{"formula": "Ba2ZrNbO6", "sg": "Fm-3m", "case": "neutral zirconium on the barium site (ZrBa), 30-atom cell", "xc": "DFT-PBE", "average outward displacement of the defect's nearest neighbors [angstrom]": -0.035, "largest displacement magnitude among host-lattice atoms [angstrom]": 0.547}
{"formula": "2H-WSSe", "case": "two-dimensional crystal, 2 layers", "xc": "DFT-PBE", "remark": "doubtful", "ionisation energy [eV]": 5.69}
{"formula": "BiSb3Se3Te3", "sg": "Cm", "case": "neutral vacancy on the tellurium sublattice (VTe) (site 3 of 3), 30-atom cell, from the pure elements", "xc": "PBE+D3(BJ)", "defect formation energy [eV]": 1.67}
{"formula": "delafossite CuInO2", "sg": "R-3m", "case": "Ti substituting for In, 1 in 7", "xc": "DFT-PBEsol", "remark": "doubtful", "total spin moment ms of the cell [μ_B]": 0.003, "maximum local spin moment [μ_B]": 0.001}